Simulation summary

LiGeI$_{3}$ (space group Imm2, no. 44)
functional: r2SCAN+rVV10
density: 4.76 g/cm³
cohesive energy: 2.71 eV/atom

CaZnOS (space group P6$_{3}$mc, no. 186)
functional: r2SCAN+rVV10
volume: 17 Å³ per atom

Rb$_{3}$NbS$_{4}$ (space group Pnma, no. 62)
functional: r2SCAN+rVV10
volume: 31 Å³ per atom

SnClF$_{3}$ (space group I4mm, no. 107)
functional: hybrid DFT (HSE06)
calculated least direct gap: 4.02 eV